Formula, Symmetry, Theory, N(E) within ~0.4 eV of EF [states/eV per atom]
BaCu4P2, R-3m, vdW-DF3-opt2, 0.275